First-principles data

crystal & space group & theory & result \\
\hline
GaMgSbSe & Pmn21 & PBE & E_form -0.6 eV atom⁻¹ \\
CaAs9 & R-3m & r²SCAN, for the best-conducting or the mean polarisation & lowest plasmon energy (best-conducting or mean polarization) 18.26 eV \\
Ho2Ni2AlB6 & Cmmm & r2SCAN & phonon-limited resistivity at 300 K along the most conductive direction (r2SCAN) 20.13 micro-ohm cm; r2SCAN electrical resistivity anisotropy ratio (max/min) 1.32; phonon-limited resistivity at 77 K from the Ziman formula (r2SCAN) 1.71 micro-ohm cm; relative temperature coefficient of the electron-phonon resistivity, d(ln ρ)/dT, at 300 K 0.479 % per K; Drude relaxation time at 300 K (r2SCAN) 13.3 fs; unscreened plasma frequency ωp from the r²SCAN functional 4.06 eV \\
Pb2NaSbTe4 & Cm & HSE06 & computed minimum direct band gap 1.23 eV \\